Simulation summary

With MACE-MPA-0 (machine-learned potential), we obtain for Sn3C3Si2 (P3m1) an elastic constant C44 of 32.54 GPa, a Poisson's ratio (Hill average) of 0.374, a Vickers hardness (empirical estimate) of 4.378 GPa, a longitudinal speed of sound in a polycrystal of 5.162 km/s, a transverse speed of sound in a polycrystal of 2.318 km/s and an elastic Debye temperature of 301.3 K.